Simulation summary

Sc adatom on a free-standing 1T-PtS$_{2}$ monolayer with a nearest-neighbour S divacancy across the layer, one vacancy in the top and one in the bottom face, adsorption site, 46-atom periodic sheet by r²SCAN+rVV10 -> E$_{HOMO}$ − E$_{vac}$ (atom side) -5.31 eV, E$_{LUMO}$ − E$_{vac}$ (atom side) -4.92 eV
single Pb atom on suspended single-layer GaSe with one V_Se in the top face, adsorbed state reached from the upper face, periodic substrate layer of 63 atoms by r²SCAN+rVV10 -> E$_{HOMO}$ − E$_{vac}$ (atom side) -5.29 eV, E$_{LUMO}$ − E$_{vac}$ (atom side) -4.49 eV
one Cd atom on a free-standing 1H-MoSe$_{2}$ sheet with an O impurity on one Se site of the upper surface, adsorbed state reached from the upper face, periodic substrate layer of 81 atoms by r²SCAN+rVV10 -> E$_{HOMO}$ − E$_{vac}$ (atom side) -5.33 eV, E$_{LUMO}$ − E$_{vac}$ (atom side) -4.12 eV
isolated Re atom on defective free-standing ML 1T-HfS$_{2}$ (one V_S, upper S sublayer), adsorbed state reached from the upper face, periodic substrate layer of 47 atoms by r²SCAN+rVV10 -> E$_{HOMO}$ − E$_{vac}$ (atom side) -5.65 eV, E$_{LUMO}$ − E$_{vac}$ (atom side) -4.96 eV
one Sc atom on free-standing monolayer GaSe with one Se vacancy in the upper face, where it lands from above, in a periodic sheet of 63 atoms by r²SCAN+rVV10 -> E$_{HOMO}$ − E$_{vac}$ (atom side) -4.74 eV, E$_{LUMO}$ − E$_{vac}$ (atom side) -3.90 eV
one Nb atom on free-standing monolayer 1T-SnS2 with one S vacancy in the upper face, where it lands from above, in a periodic sheet of 47 atoms by HSE06+rVV10 on r²SCAN+rVV10 geometries -> E$_{HOMO}$ − E$_{vac}$ (atom side) -6.03 eV, E$_{LUMO}$ − E$_{vac}$ (atom side) -4.88 eV
one Cs atom on free-standing monolayer 1T-ZrS2 with one S vacancy in the upper face, where it lands from above, in a periodic sheet of 47 atoms by r²SCAN+rVV10 (remark: the spin state depends on the k-mesh) -> E$_{HOMO}$ − E$_{vac}$ (atom side) -4.24 eV, E$_{LUMO}$ − E$_{vac}$ (atom side) -4.14 eV